Computed values

When Sc2NbVSi4 (Pm) (SL with (m, n) = (1, 1)) is calculated with revPBE, the average DOS within approximately ±0.4 eV of the Fermi level is 0.454 states/eV per atom. When In2AlGaAs4 (Pm) (SL with (m, n) = (2, 2)) is calculated with MACE-MPA-0 (machine-learned potential), the volume is 26.6 Å^3/atom. When an ultrathin sheet of GeC (bilayer, one layer rotated by 180°, C directly above Ge) is calculated with GGA-PBE, the CBM depth below vacuum is 2.97 eV. When CoPtPdNi (Pmmm) is calculated with r2SCAN+rVV10 (remark: doubtful: it includes the strain energy of another functional's geometry), the formation energy from the elements is -0.05 eV per atom. When CuNiInSb (Pm) (1 + 1 superlattice) is calculated with GGA-PBEsol, the volume is 17.0 Å^3/atom. When an ultrathin sheet of BeSiCS is calculated with HSE06@PBE (remark: doubtful), the ionization potential (IP) is 5.38 eV. We ran GGA-PBEsol on CoNiCu2 (P3m1) and found that its average DOS within approximately ±0.4 eV of the Fermi level is 0.877 states/eV per atom, its spin polarisation in the vicinity of the Fermi level is -59.77 % and its largest on-site spin moment is 1.769 μ_B. We ran GGA-PBE on Si2N2O (Cmc21) and found that its hole effective mass m_h* harmonically averaged over directions is 2.388 m0. We ran GGA-PBEsol on Ir2Ni2GeSi3 (Pm) and found that its formation energy from the elements is -0.60 eV per atom. When Zr2TaNbC2N2 (Pm) (SL with (m, n) = (1, 1)) is calculated with PET-OMat-S (machine-learned potential), the volume is 11.8 Å^3/atom. When Ga3PAsSb (P3m1) is calculated with GGA-PBE (remark: doubtful: it includes the strain energy of another functional's geometry), the formation energy from the elements is -0.25 eV per atom. We ran DFT-LDA on a sheet of GaTe (two layers, turned 180°, Te over Ga) and found that its computed E_g is 0.73 eV.